Computed values

| Compound | Case | Method | Remark | Stable charge state q at E_F = E_V (Al₀.₂₅Ga₀.₇₅N) [e] | Stable charge state for the Fermi level at the Al₀.₂₅Ga₀.₇₅N conduction band minimum [e] |
|---|---|---|---|---|---|
| N vacancy near the interface of Si₃N₄ on the polar faces of Al₀.₂₅Ga₀.₇₅N | depth 5.3 Å in a-Si₃N₄ from interface 2 with the N face (0001̄) of Al₀.₂₅Ga₀.₇₅N, site with 3 Si neighbours | HISS | one site in one model; shallow levels aren't counted; includes a wider rearrangement of the stack | 3 | -1 |